DFT results

| Formula | Space group | System | Method | Remark | Result | expt. |
|---|---|---|---|---|---|---|
| orthorhombic Sc3YAs3S | Amm2 | - | r2SCAN+rVV10 | - | N(E) within ~0.4 eV of EF 0.246 states/eV per atom | - |
| orthorhombic silicon dioxide (SiO2) | Ama2 | - | DFT-HSE06 | - | theoretical energy gap 7.47 eV | SiO2 (hexagonal, P3121): band gap 8.9 eV (direct) |
| W3TiC4 | P-6m2 | - | DFT-PBEsol | - | heat of formation -0.24 eV per atom | - |
| Ga2AsBi | I-42d | - | DFT-HSE06 | - | modulus of rigidity (Hill average) 34.84 GPa; Hill-averaged Young's modulus 86.26 GPa; elastic stiffness coefficient c11 88.25 GPa; elastic stiffness coefficient c12 37.72 GPa; elastic stiffness coefficient c13 38.91 GPa; elastic stiffness coefficient c33 86.49 GPa | - |
| monoclinic Cu2Au3 | C2/m | - | DFT-HSE06 | - | heat of formation -0.06 eV per atom | - |
| rhombohedral Ge2Pb7C | R3m | - | DFT-r2SCAN | - | density 8.105 g cm⁻³; mean NN distance 2.669 Å; lattice constant a 4.459 Å; cell parameter along the c axis 57.38 Å; average first-shell bond length around the Pb site 2.856 Å | - |
| Rb2SBr4I2 | C2/m | - | DFT-PBEsol | - | cell volume per atom 33.1 Å³ per atom | - |
| monoclinic SnHgAg2STe3 | Cm | - | DFT (LDA) | - | modulus of rigidity (Hill average) 14.62 GPa; Hill-averaged Young's modulus 40.01 GPa; νH 0.368; polycrystalline longitudinal elastic wave velocity vl 3.253 km/s; shear sound speed (polycrystalline) 1.485 km/s; elastic Debye temperature θD 160.8 K | - |
| tetragonal Ti4Y4SiGe3 | I4mm | - | MACE-MPA-0 (machine-learned potential) | - | bulk modulus B 83 GPa | - |
| full-Heusler Fe2TiGe | Fm-3m | - | DFT-PBEsol | without LO-TO splitting | ω_max(Γ) 301 cm^-1 | - |
| monoclinic AuAgSr2O4 | C2/m | -0.5% biaxial strain in the (100) plane | DFT-HSE06 | - | theoretical energy gap 1.84 eV | - |
| orthorhombic NbTiSi4 | F222 | - | HSE12s | - | cell volume per atom 14.1 Å³ per atom | - |
| rhombohedral MgBaTe2 | R-3m | - | DFT (LDA) | - | me* 0.33 m₀ | - |
| Cu2ZnSiS2Se2 | Fmm2 | -2% biaxial strain in the (001) plane | BLYP | - | theoretical minimum vertical band gap 0.546 eV | - |
| cubic Sn2Pd | Fm-3m | - | DFT (LDA) | - | N(E) within ~0.2 eV of EF 0.379 states/eV per atom; mean carrier speed at the Fermi energy 9.677 10⁵ m/s; modulus of rigidity (Hill average) 23.23 GPa; Hill-averaged Young's modulus 64.72 GPa; elastic stiffness coefficient c11 135.9 GPa; elastic stiffness coefficient c12 83.20 GPa | - |
| orthorhombic germanium(IV) sulfide (GeS2) | Fdd2 | - | DFT-r2SCAN | - | lowest zone-centre optic mode frequency (negative when imaginary) 35.10 cm^-1; relative permittivity εr (electronic contribution, averaged over directions) 4.266; mean long-wavelength refractive index 2.065 | refractive index 2.3 (orthorhombic, single crystal, greatest principal value, yellow light) |